Calculated properties

(100) rutile iridium oxide surface, 11.4 Å film
functional: PBE
surface energy per unit area: 1.9 J m-2